- B$_{2}$Mo$_{3}$ (P4/mbm, #127), (1 0 0) face, 12.1 Å thick: PET-OMAD-S (machine-learned potential) surface energy σ 3.4 J/m^2
- PtPdTe4 (P21/c), (010) surface, 6.8 Å film: r2SCAN (remark: doubtful: this method may have relaxed the cell to another structure than the given one) electron affinity (EA) 4.8 eV
- Al$_{2}$AsGa$_{3}$P$_{4}$ (Cm, #8), (0 1 0) face, 7.8 Å thick: HSE06@PBE theoretical bandgap energy 1.9 eV
- magnesium germanium nitride (R3m, #160): PBEsol volume 12 Å³ per atom